Relaxed structures from a DFT study of these cases:
- MoF6 adsorbed on bare amorphous HfO2
- the reaction MoF6 → MoF5* + F* on bare amorphous HfO2

They can include metastable forms and reference structures, such as a clean host or a free molecule. Learned potentials proposed many of the starting structures, and made any amorphous part.

A slab (F6H6Hf28MoO59), relaxed in r2SCAN+rVV10 with the first 49 atoms held:
100
Lattice="11.0452 0 0 -0.3012 10.8186 0 0 0 30" pbc="T T F"
H 3.936 6.808 6
O 4.146 7.474 6.655
H 0.503 1.544 7.021
H 2.618 3.776 7.006
O 1.034 0.885 7.479
O 1.971 3.436 7.627
H 6.892 8.544 7.691
O 1.544 9.102 7.87
O 9.528 8.735 8.066
Hf 3.057 7.979 8.209
H 4.377 10.627 8.22
O 2.018 6.307 8.3
O 4.565 9.685 8.312
O 6.901 8.256 8.61
Hf -0.088 9.996 8.558
O 10.165 4.413 8.75
Hf 2.333 1.742 8.914
O 4.261 1.958 8.916
Hf 1.026 4.792 8.981
H 6.879 6.044 8.958
O 9.872 0.572 9.287
O 6.962 5.309 9.578
O 7.57 2.533 9.751
Hf 8.725 8.243 9.782
O 1.72 0.124 9.932
Hf 5.617 9.168 10.042
O 1.548 3.061 10.13
Hf 8.717 4.309 10.109
O 3.958 7.954 10.117
Hf 5.618 2.347 10.356
O 9.403 6.454 10.39
O 10.53 9.066 10.431
O 5.564 0.263 10.567
Hf 8.797 1.012 10.78
O 7.66 9.826 10.836
O 0.983 5.385 10.872
O 5.046 4.194 10.951
O 6.887 7.56 10.973
O 9.74 2.813 11.216
Hf 6.206 5.764 11.69
O 1.466 8.172 11.661
Hf 0.732 10.249 11.7
Hf -0.152 6.857 11.828
Hf 0.517 3.438 11.92
O 7.726 4.499 11.956
O 4.279 2.08 12.061
O 6.846 1.814 12.203
Hf 3.387 7.977 12.179
O 5.192 9.052 12.168
O 9.887 0.138 12.294
O 0.926 1.455 12.274
O 4.148 6.108 12.393
O 10.289 5.028 12.592
O 2.821 10.208 12.621
Hf 7.386 8.722 12.724
Hf 5.167 0.357 12.816
Hf 3.978 3.954 12.772
O 9.403 8.045 12.839
O 2.033 4.039 13.178
O 6.761 6.901 13.394
Hf 7.438 3.111 13.605
O 6.661 10.396 13.566
O 0.419 9.825 13.694
O 5.774 4.449 13.772
O 0.484 6.797 13.872
Hf 10.714 1.023 13.956
O -0.054 3.089 14.19
O 3.004 8.093 14.226
O 8.811 1.757 14.362
Hf 10.378 5.079 14.57
O 6.288 1.831 14.688
O 8.384 4.69 14.725
Hf 2.228 10.063 14.723
O 4.329 0.168 14.83
O 1.611 1.139 14.773
O 3.79 3.339 14.766
Hf 10.181 8.584 14.778
O 7.973 8.702 14.912
Hf 7.912 0.117 15.227
Hf 1.843 3.099 15.204
Hf 7.665 6.61 15.152
Hf 1.926 6.829 15.376
O 9.66 10.501 15.388
O 9.653 6.774 15.63
O 0.994 4.94 15.735
Hf 5.038 4.731 15.827
O 0.984 8.516 15.881
O 3.48 5.87 16.117
Hf 5.218 1.425 16.359
O 6.341 6.12 16.386
F 3.116 2.199 16.745
O 6.782 0.302 16.784
O 1.938 10.671 16.867
F 0.887 2.304 17.026
O 5.524 3.268 16.98
F 4.22 0.705 18.112
Mo 2.107 0.988 18.157
F 0.389 0.687 18.697
F 2.554 2.518 19.102
F 2.168 10.735 19.586

A slab (F6H6Hf28MoO59), relaxed in r2SCAN+rVV10 with the first 49 atoms held:
100
Lattice="11.0452 0 0 -0.3012 10.8186 0 0 0 30" pbc="T T F"
H 3.936 6.808 6
O 4.146 7.474 6.655
H 0.503 1.544 7.021
H 2.618 3.776 7.006
O 1.034 0.885 7.479
O 1.971 3.436 7.627
H 6.892 8.544 7.691
O 1.544 9.102 7.87
O 9.528 8.735 8.066
Hf 3.057 7.979 8.209
H 4.377 10.627 8.22
O 2.018 6.307 8.3
O 4.565 9.685 8.312
O 6.901 8.256 8.61
Hf -0.088 9.996 8.558
O 10.165 4.413 8.75
Hf 2.333 1.742 8.914
O 4.261 1.958 8.916
Hf 1.026 4.792 8.981
H 6.879 6.044 8.958
O 9.872 0.572 9.287
O 6.962 5.309 9.578
O 7.57 2.533 9.751
Hf 8.725 8.243 9.782
O 1.72 0.124 9.932
Hf 5.617 9.168 10.042
O 1.548 3.061 10.13
Hf 8.717 4.309 10.109
O 3.958 7.954 10.117
Hf 5.618 2.347 10.356
O 9.403 6.454 10.39
O 10.53 9.066 10.431
O 5.564 0.263 10.567
Hf 8.797 1.012 10.78
O 7.66 9.826 10.836
O 0.983 5.385 10.872
O 5.046 4.194 10.951
O 6.887 7.56 10.973
O 9.74 2.813 11.216
Hf 6.206 5.764 11.69
O 1.466 8.172 11.661
Hf 0.732 10.249 11.7
Hf -0.152 6.857 11.828
Hf 0.517 3.438 11.92
O 7.726 4.499 11.956
O 4.279 2.08 12.061
O 6.846 1.814 12.203
Hf 3.387 7.977 12.179
O 5.192 9.052 12.168
O 9.978 0.191 12.275
O 4.158 6.141 12.316
O 1.022 1.498 12.38
O 10.306 5.037 12.607
O 2.836 10.205 12.603
Hf 5.128 0.303 12.698
Hf 3.988 3.968 12.728
Hf 7.373 8.723 12.746
O 9.409 8.082 12.801
O 2.018 4.138 13.157
O 6.761 6.899 13.416
Hf 7.466 3.137 13.61
O 5.755 4.449 13.61
O 6.656 10.452 13.587
O 0.478 9.916 13.709
O 0.47 6.827 13.921
Hf 10.798 1.058 14.025
O -0.025 3.128 14.215
O 3.019 8.099 14.228
O 8.789 1.681 14.341
O 3.819 2.914 14.516
Hf 10.373 5.144 14.6
O 4.446 0.249 14.687
O 8.38 4.726 14.684
Hf 2.268 10.077 14.741
Hf 10.238 8.539 14.767
O 7.963 8.675 14.914
Hf 1.962 3.324 15.037
O 1.618 1.227 15.131
O 6.324 2.563 15.2
Hf 7.56 6.553 15.212
Hf 7.756 10.787 15.228
O 3.37 5.251 15.326
O 9.75 10.462 15.408
Hf 2.033 6.825 15.451
O 9.564 6.777 15.648
Hf 5.072 4.261 15.734
O 0.922 4.983 15.847
O 0.938 8.57 15.8
Hf 5.187 1.233 16.323
O 6.249 5.752 16.346
F 5.144 8.846 16.606
O 6.952 0.437 16.702
F 2.925 9.952 16.687
O 4.509 2.931 17.081
F 2.978 7.45 17.122
F 4.7 0.205 18.087
Mo 4.126 8.958 18.244
F 4.661 7.291 18.786
O 2.717 9.15 19.103
F 5.41 9.425 19.461

A slab (F6H6Hf28MoO59), relaxed in r2SCAN+rVV10 with the first 49 atoms held:
100
Lattice="11.0452 0 0 -0.3012 10.8186 0 0 0 30" pbc="T T F"
H 3.936 6.808 6
O 4.146 7.474 6.655
H 0.503 1.544 7.021
H 2.618 3.776 7.006
O 1.034 0.885 7.479
O 1.971 3.436 7.627
H 6.892 8.544 7.691
O 1.544 9.102 7.87
O 9.528 8.735 8.066
Hf 3.057 7.979 8.209
H 4.377 10.627 8.22
O 2.018 6.307 8.3
O 4.565 9.685 8.312
O 6.901 8.256 8.61
Hf -0.088 9.996 8.558
O 10.165 4.413 8.75
Hf 2.333 1.742 8.914
O 4.261 1.958 8.916
Hf 1.026 4.792 8.981
H 6.879 6.044 8.958
O 9.872 0.572 9.287
O 6.962 5.309 9.578
O 7.57 2.533 9.751
Hf 8.725 8.243 9.782
O 1.72 0.124 9.932
Hf 5.617 9.168 10.042
O 1.548 3.061 10.13
Hf 8.717 4.309 10.109
O 3.958 7.954 10.117
Hf 5.618 2.347 10.356
O 9.403 6.454 10.39
O 10.53 9.066 10.431
O 5.564 0.263 10.567
Hf 8.797 1.012 10.78
O 7.66 9.826 10.836
O 0.983 5.385 10.872
O 5.046 4.194 10.951
O 6.887 7.56 10.973
O 9.74 2.813 11.216
Hf 6.206 5.764 11.69
O 1.466 8.172 11.661
Hf 0.732 10.249 11.7
Hf -0.152 6.857 11.828
Hf 0.517 3.438 11.92
O 7.726 4.499 11.956
O 4.279 2.08 12.061
O 6.846 1.814 12.203
Hf 3.387 7.977 12.179
O 5.192 9.052 12.168
O 9.94 0.191 12.291
O 4.167 6.144 12.301
O 0.992 1.487 12.374
O 10.32 5.044 12.618
O 2.811 10.204 12.576
Hf 5.135 0.301 12.669
Hf 3.988 3.975 12.741
Hf 7.39 8.719 12.743
O 9.418 8.087 12.83
O 2.019 4.081 13.149
O 6.778 6.892 13.413
Hf 7.464 3.14 13.62
O 5.775 4.436 13.608
O 6.674 10.444 13.574
O 0.465 9.927 13.707
O 0.475 6.844 13.939
Hf 10.758 1.051 14.027
O -0.043 3.117 14.218
O 3.082 8.14 14.249
O 8.745 1.667 14.39
O 3.84 2.859 14.51
O 4.46 0.229 14.608
Hf 10.416 5.146 14.61
O 8.413 4.718 14.683
Hf 2.27 10.071 14.718
Hf 10.28 8.545 14.796
O 7.946 8.663 14.937
Hf 1.973 3.26 15.034
O 1.589 1.221 15.11
O 3.447 5.302 15.072
Hf 7.6 6.545 15.199
Hf 7.693 10.763 15.249
O 6.313 2.598 15.263
O 9.718 10.452 15.423
Hf 2.103 6.791 15.474
Hf 5.066 4.323 15.704
O 9.6 6.78 15.672
O 0.992 4.943 15.822
O 1.039 8.651 15.788
Hf 5.033 1.305 16.243
O 6.26 5.8 16.339
O 6.689 0.282 16.621
F 3.021 10.524 16.7
O 4.323 3.04 16.999
F 2.747 7.02 17.252
F 4.707 0.802 18.402
F 2.185 1.142 18.532
F 4.091 9.117 18.656
F 1.465 9.393 18.788
Mo 2.912 10.484 18.96
O 3.052 10.668 20.596

A slab (F6H6Hf28MoO59), relaxed in r2SCAN+rVV10 with the first 49 atoms held:
100
Lattice="11.0452 0 0 -0.3012 10.8186 0 0 0 30" pbc="T T F"
H 3.936 6.808 6
O 4.146 7.474 6.655
H 0.503 1.544 7.021
H 2.618 3.776 7.006
O 1.034 0.885 7.479
O 1.971 3.436 7.627
H 6.892 8.544 7.691
O 1.544 9.102 7.87
O 9.528 8.735 8.066
Hf 3.057 7.979 8.209
H 4.377 10.627 8.22
O 2.018 6.307 8.3
O 4.565 9.685 8.312
O 6.901 8.256 8.61
Hf -0.088 9.996 8.558
O 10.165 4.413 8.75
Hf 2.333 1.742 8.914
O 4.261 1.958 8.916
Hf 1.026 4.792 8.981
H 6.879 6.044 8.958
O 9.872 0.572 9.287
O 6.962 5.309 9.578
O 7.57 2.533 9.751
Hf 8.725 8.243 9.782
O 1.72 0.124 9.932
Hf 5.617 9.168 10.042
O 1.548 3.061 10.13
Hf 8.717 4.309 10.109
O 3.958 7.954 10.117
Hf 5.618 2.347 10.356
O 9.403 6.454 10.39
O 10.53 9.066 10.431
O 5.564 0.263 10.567
Hf 8.797 1.012 10.78
O 7.66 9.826 10.836
O 0.983 5.385 10.872
O 5.046 4.194 10.951
O 6.887 7.56 10.973
O 9.74 2.813 11.216
Hf 6.206 5.764 11.69
O 1.466 8.172 11.661
Hf 0.732 10.249 11.7
Hf -0.152 6.857 11.828
Hf 0.517 3.438 11.92
O 7.726 4.499 11.956
O 4.279 2.08 12.061
O 6.846 1.814 12.203
Hf 3.387 7.977 12.179
O 5.192 9.052 12.168
O 9.966 0.197 12.28
O 4.161 6.141 12.318
O 1.014 1.499 12.38
O 10.314 5.044 12.613
O 2.825 10.206 12.59
Hf 5.126 0.303 12.689
Hf 3.982 3.97 12.727
Hf 7.376 8.717 12.744
O 9.412 8.086 12.811
O 2.014 4.139 13.158
O 6.763 6.891 13.416
Hf 7.449 3.126 13.626
O 5.755 4.431 13.62
O 6.665 10.449 13.57
O 0.466 9.927 13.704
O 0.476 6.842 13.933
Hf 10.784 1.061 14.026
O -0.026 3.131 14.224
O 3.049 8.113 14.235
O 8.779 1.683 14.361
O 3.811 2.904 14.499
Hf 10.394 5.152 14.606
O 4.455 0.22 14.662
O 8.395 4.713 14.682
Hf 2.254 10.082 14.736
Hf 10.245 8.541 14.772
O 7.947 8.667 14.916
Hf 1.964 3.318 15.04
O 1.608 1.229 15.127
O 6.302 2.514 15.229
Hf 7.569 6.529 15.204
Hf 7.731 10.779 15.223
O 3.393 5.259 15.302
O 9.734 10.457 15.408
Hf 2.077 6.833 15.475
Hf 5.068 4.228 15.733
O 9.57 6.779 15.654
O 0.979 8.62 15.777
O 0.945 4.989 15.851
O 6.251 5.733 16.335
Hf 5.102 1.176 16.355
O 6.835 0.29 16.668
O 2.983 10.233 16.765
O 4.422 2.914 17.055
F 2.988 7.505 17.105
F 4.965 8.911 17.855
F 4.795 0.428 18.33
F 1.527 9.114 18.447
Mo 3.314 9.537 18.392
F 3.474 8.102 19.544
F 2.923 10.556 19.853

A slab (F6H6Hf28MoO59), relaxed in r2SCAN+rVV10 with the first 49 atoms held:
100
Lattice="11.0452 0 0 -0.3012 10.8186 0 0 0 30" pbc="T T F"
H 3.936 6.808 6
O 4.146 7.474 6.655
H 0.503 1.544 7.021
H 2.618 3.776 7.006
O 1.034 0.885 7.479
O 1.971 3.436 7.627
H 6.892 8.544 7.691
O 1.544 9.102 7.87
O 9.528 8.735 8.066
Hf 3.057 7.979 8.209
H 4.377 10.627 8.22
O 2.018 6.307 8.3
O 4.565 9.685 8.312
O 6.901 8.256 8.61
Hf -0.088 9.996 8.558
O 10.165 4.413 8.75
Hf 2.333 1.742 8.914
O 4.261 1.958 8.916
Hf 1.026 4.792 8.981
H 6.879 6.044 8.958
O 9.872 0.572 9.287
O 6.962 5.309 9.578
O 7.57 2.533 9.751
Hf 8.725 8.243 9.782
O 1.72 0.124 9.932
Hf 5.617 9.168 10.042
O 1.548 3.061 10.13
Hf 8.717 4.309 10.109
O 3.958 7.954 10.117
Hf 5.618 2.347 10.356
O 9.403 6.454 10.39
O 10.53 9.066 10.431
O 5.564 0.263 10.567
Hf 8.797 1.012 10.78
O 7.66 9.826 10.836
O 0.983 5.385 10.872
O 5.046 4.194 10.951
O 6.887 7.56 10.973
O 9.74 2.813 11.216
Hf 6.206 5.764 11.69
O 1.466 8.172 11.661
Hf 0.732 10.249 11.7
Hf -0.152 6.857 11.828
Hf 0.517 3.438 11.92
O 7.726 4.499 11.956
O 4.279 2.08 12.061
O 6.846 1.814 12.203
Hf 3.387 7.977 12.179
O 5.192 9.052 12.168
O 9.982 0.188 12.27
O 4.159 6.141 12.327
O 1.023 1.5 12.371
O 10.304 5.044 12.603
O 2.832 10.215 12.604
Hf 5.112 0.306 12.717
Hf 3.979 3.971 12.719
O 9.407 8.082 12.809
Hf 7.364 8.723 12.753
O 2.01 4.168 13.157
O 6.753 6.894 13.419
Hf 7.45 3.114 13.617
O 5.75 4.423 13.621
O 6.641 10.448 13.605
O 0.476 9.91 13.708
O 0.474 6.834 13.927
Hf 10.798 1.064 14.014
O -0.028 3.137 14.202
O 3.021 8.107 14.225
O 8.804 1.681 14.338
O 3.793 2.923 14.485
Hf 10.374 5.146 14.596
O 4.414 0.218 14.727
O 8.381 4.704 14.683
Hf 10.231 8.52 14.766
Hf 2.231 10.092 14.754
O 7.957 8.666 14.917
Hf 1.954 3.335 15.034
O 1.594 1.241 15.102
O 6.301 2.441 15.17
Hf 7.546 6.511 15.209
Hf 7.779 10.791 15.227
O 3.369 5.211 15.417
O 9.762 10.452 15.398
Hf 2.07 6.82 15.456
O 9.55 6.766 15.647
Hf 5.072 4.149 15.738
O 0.913 4.994 15.847
O 0.956 8.558 15.805
O 6.241 5.678 16.327
Hf 5.232 1.066 16.417
O 7.051 0.407 16.764
F 4.718 9.447 16.831
O 2.483 10.305 16.908
F 3.137 7.593 17.013
O 4.529 2.802 17.069
Mo 3.288 9.468 18.221
F 4.749 0.366 18.351
F 1.853 8.462 18.769
F 4.575 8.447 19.058
F 2.78 10.399 19.709

A slab (F6H6Hf28MoO59), relaxed in r2SCAN+rVV10 with the first 49 atoms held:
100
Lattice="11.0452 0 0 -0.3012 10.8186 0 0 0 30" pbc="T T F"
H 3.936 6.808 6
O 4.146 7.474 6.655
H 0.503 1.544 7.021
H 2.618 3.776 7.006
O 1.034 0.885 7.479
O 1.971 3.436 7.627
H 6.892 8.544 7.691
O 1.544 9.102 7.87
O 9.528 8.735 8.066
Hf 3.057 7.979 8.209
H 4.377 10.627 8.22
O 2.018 6.307 8.3
O 4.565 9.685 8.312
O 6.901 8.256 8.61
Hf -0.088 9.996 8.558
O 10.165 4.413 8.75
Hf 2.333 1.742 8.914
O 4.261 1.958 8.916
Hf 1.026 4.792 8.981
H 6.879 6.044 8.958
O 9.872 0.572 9.287
O 6.962 5.309 9.578
O 7.57 2.533 9.751
Hf 8.725 8.243 9.782
O 1.72 0.124 9.932
Hf 5.617 9.168 10.042
O 1.548 3.061 10.13
Hf 8.717 4.309 10.109
O 3.958 7.954 10.117
Hf 5.618 2.347 10.356
O 9.403 6.454 10.39
O 10.53 9.066 10.431
O 5.564 0.263 10.567
Hf 8.797 1.012 10.78
O 7.66 9.826 10.836
O 0.983 5.385 10.872
O 5.046 4.194 10.951
O 6.887 7.56 10.973
O 9.74 2.813 11.216
Hf 6.206 5.764 11.69
O 1.466 8.172 11.661
Hf 0.732 10.249 11.7
Hf -0.152 6.857 11.828
Hf 0.517 3.438 11.92
O 7.726 4.499 11.956
O 4.279 2.08 12.061
O 6.846 1.814 12.203
Hf 3.387 7.977 12.179
O 5.192 9.052 12.168
O 9.902 0.2 12.32
O 4.171 6.154 12.265
O 0.962 1.476 12.382
O 10.332 5.029 12.629
O 2.803 10.212 12.56
Hf 5.121 0.301 12.651
Hf 3.955 3.993 12.719
Hf 7.388 8.725 12.74
O 9.415 8.086 12.826
O 2.003 4.009 13.181
O 6.786 6.896 13.411
Hf 7.439 3.171 13.633
O 5.765 4.465 13.598
O 6.652 10.44 13.58
O 0.452 9.923 13.707
O 0.475 6.839 13.924
Hf 10.747 1.066 14.047
O 3.08 8.156 14.229
O -0.044 3.097 14.321
O 8.689 1.675 14.412
O 3.915 2.829 14.414
O 4.435 0.225 14.61
Hf 10.453 5.115 14.623
O 8.425 4.72 14.675
Hf 2.254 10.058 14.702
Hf 10.262 8.543 14.789
O 3.454 5.368 14.861
O 7.949 8.659 14.939
O 1.639 1.199 15.121
Hf 2.088 3.225 15.15
Hf 7.615 6.545 15.192
Hf 7.665 10.764 15.253
O 6.286 2.77 15.396
Hf 2.101 6.802 15.447
O 9.708 10.457 15.427
Hf 4.994 4.441 15.651
O 9.613 6.77 15.67
O 1.06 4.967 15.823
O 1.025 8.625 15.784
Hf 4.941 1.435 16.123
O 6.228 5.853 16.324
O 6.579 0.358 16.517
O 3.803 3.179 16.735
O 2.938 10.334 16.786
F 2.92 7.031 17.162
F 4.538 1.049 18.181
F 1.841 0.956 18.408
Mo 2.825 10.449 18.541
F 1.569 9.203 18.904
F 4.193 9.283 18.88
F 3.391 0.29 20.251

A slab (F6H6Hf28MoO59), relaxed in r2SCAN+rVV10 with the first 49 atoms held:
100
Lattice="11.0452 0 0 -0.3012 10.8186 0 0 0 30" pbc="T T F"
H 3.936 6.808 6
O 4.147 7.473 6.655
H 0.503 1.544 7.021
H 2.618 3.776 7.005
O 1.034 0.885 7.479
O 1.971 3.436 7.627
H 6.892 8.544 7.691
O 1.544 9.102 7.87
O 9.528 8.735 8.066
Hf 3.057 7.979 8.209
H 4.377 10.627 8.22
O 2.018 6.307 8.3
O 4.565 9.685 8.312
O 6.901 8.257 8.61
Hf -0.088 9.996 8.559
O 10.165 4.413 8.75
Hf 2.333 1.742 8.914
O 4.261 1.958 8.916
Hf 1.026 4.792 8.981
H 6.879 6.044 8.958
O 9.872 0.572 9.287
O 6.962 5.309 9.578
O 7.571 2.533 9.751
Hf 8.725 8.243 9.782
O 1.72 0.124 9.932
Hf 5.617 9.168 10.042
O 1.548 3.061 10.13
Hf 8.717 4.309 10.109
O 3.958 7.954 10.117
Hf 5.618 2.347 10.356
O 9.403 6.454 10.389
O 10.53 9.066 10.431
O 5.564 0.263 10.567
Hf 8.797 1.012 10.78
O 7.66 9.826 10.836
O 0.983 5.385 10.872
O 5.046 4.194 10.951
O 6.887 7.56 10.973
O 9.74 2.813 11.216
Hf 6.206 5.764 11.69
O 1.466 8.172 11.661
Hf 0.733 10.249 11.7
Hf -0.152 6.857 11.828
Hf 0.517 3.438 11.92
O 7.726 4.499 11.956
O 4.279 2.079 12.061
O 6.846 1.814 12.203
Hf 3.387 7.977 12.179
O 5.192 9.052 12.168
O 9.909 0.163 12.294
O 4.149 6.109 12.316
O 0.955 1.48 12.359
O 2.82 10.188 12.466
Hf 5.114 0.269 12.607
O 10.309 5.044 12.586
Hf 7.389 8.723 12.736
Hf 4.006 3.962 12.773
O 9.417 8.067 12.845
O 2.057 3.998 13.196
O 6.754 6.891 13.404
O 6.681 10.439 13.558
Hf 7.438 3.09 13.663
O 5.729 4.424 13.699
O 0.465 9.912 13.739
O 0.504 6.831 13.898
Hf 10.717 1.027 14.008
O 10.936 3.11 14.194
O 3.071 8.142 14.255
O 8.725 1.64 14.414
O 4.477 0.161 14.481
Hf 10.353 5.124 14.561
O 8.37 4.707 14.678
Hf 10.268 8.57 14.791
O 3.807 2.801 14.868
O 7.927 8.657 14.928
Hf 2.287 10.125 14.902
O 1.483 1.212 15.092
Hf 1.871 3.214 15.128
O 3.487 5.336 15.195
Hf 7.592 6.546 15.174
O 6.322 2.562 15.256
Hf 2.016 6.786 15.337
Hf 7.641 10.743 15.258
O 9.674 10.433 15.44
O 9.587 6.776 15.622
O 0.923 4.986 15.717
Hf 5.097 4.277 15.795
O 1.032 8.556 15.849
Hf 4.894 1.058 16.196
O 6.291 5.767 16.34
O 6.556 0.089 16.606
O 3.054 10.745 16.651
F 4.9 2.79 17.347
F 2.264 3.409 17.25
F 2.212 6.562 17.454
O 4.089 4.996 17.856
F 0.721 4.862 18.524
Mo 2.575 4.934 18.609
F 2.797 3.585 19.802
F 2.736 6.134 19.957

A slab (F6H6Hf28MoO59), relaxed in r2SCAN+rVV10 with the first 49 atoms held:
100
Lattice="11.0452 0 0 -0.3012 10.8186 0 0 0 30" pbc="T T F"
H 3.936 6.808 6
O 4.146 7.474 6.655
H 0.503 1.544 7.021
H 2.618 3.776 7.005
O 1.034 0.885 7.479
O 1.971 3.436 7.627
H 6.892 8.544 7.691
O 1.544 9.102 7.87
O 9.528 8.735 8.066
Hf 3.057 7.979 8.209
H 4.377 10.627 8.22
O 2.018 6.307 8.3
O 4.565 9.685 8.312
O 6.901 8.256 8.61
Hf -0.088 9.996 8.558
O 10.165 4.413 8.75
Hf 2.333 1.742 8.914
O 4.261 1.958 8.916
Hf 1.026 4.792 8.981
H 6.879 6.044 8.958
O 9.872 0.572 9.287
O 6.962 5.309 9.578
O 7.57 2.533 9.751
Hf 8.725 8.243 9.782
O 1.72 0.124 9.932
Hf 5.617 9.168 10.042
O 1.548 3.061 10.13
Hf 8.717 4.309 10.109
O 3.958 7.954 10.117
Hf 5.618 2.347 10.356
O 9.403 6.454 10.39
O 10.53 9.066 10.431
O 5.564 0.263 10.567
Hf 8.797 1.012 10.78
O 7.66 9.826 10.836
O 0.983 5.385 10.872
O 5.046 4.194 10.951
O 6.887 7.56 10.973
O 9.74 2.813 11.216
Hf 6.206 5.764 11.69
O 1.466 8.172 11.661
Hf 0.732 10.249 11.7
Hf -0.152 6.857 11.828
Hf 0.517 3.438 11.92
O 7.726 4.499 11.956
O 4.279 2.08 12.061
O 6.846 1.814 12.203
Hf 3.387 7.977 12.179
O 5.192 9.052 12.168
O 9.91 0.157 12.289
O 0.95 1.469 12.317
O 4.159 6.136 12.301
O 10.322 5.031 12.613
O 2.824 10.218 12.584
Hf 5.108 0.293 12.703
Hf 7.384 8.737 12.736
Hf 4.011 3.967 12.78
O 9.405 8.063 12.825
O 2.049 4.004 13.168
O 6.774 6.916 13.405
Hf 7.531 3.154 13.57
O 5.804 4.455 13.591
O 6.636 10.445 13.61
O 0.453 9.884 13.678
O 0.485 6.83 13.916
Hf 10.745 1.039 13.985
O -0.05 3.106 14.229
O 3.075 8.135 14.234
O 8.761 1.656 14.359
Hf 10.436 5.142 14.607
O 4.412 0.196 14.744
O 3.887 2.857 14.676
O 8.429 4.745 14.676
Hf 2.24 10.05 14.709
Hf 10.282 8.539 14.78
O 1.585 1.178 14.926
O 7.977 8.686 14.926
Hf 1.957 3.197 15.101
O 3.501 5.33 15.078
O 6.423 2.666 15.184
Hf 7.65 6.588 15.172
Hf 7.721 10.778 15.252
O 9.745 10.461 15.421
Hf 2.123 6.769 15.467
Hf 5.172 4.442 15.707
O 9.637 6.786 15.678
O 1.012 4.942 15.81
O 1.026 8.611 15.771
Hf 5.178 1.484 16.203
O 6.305 5.945 16.347
O 6.76 0.374 16.64
O 2.17 10.636 16.882
O 4.813 3.202 17.142
F 2.17 2.397 17.15
F 2.803 7.081 17.22
F 4.287 0.815 18.083
Mo 2.311 0.751 18.317
F 0.502 0.899 18.44
F 2.086 10.236 19.535
F 2.754 2.03 19.577
